Q: What does r2SCAN+rVV10 give for the band of the C-H stretch of CH2 bonded to C and N (the higher in wavenumber of 2 such; one mode per cell) at the reacting site after the step O-H* + O-Hf(NEtMe)3* → (O)2Hf(NEtMe)2* + HNEtMe (earlier: Hf(NEtMe)4 binds at O-H and loses NEtMe as HNEtMe) on amorphous SiO2 with 4.1 OH per nm² (1.5 nm² cell) (remark: such values missed their lab check in r2SCAN+rVV10; one small patch, and a learned potential made the glass; the product may have lower forms)?
A: The harmonic wavenumber is 3045 cm-1, the anharmonic wavenumber (Morse estimate) is 2913 cm-1 and the harmonic wavenumber with D in place of H is 2252 cm-1.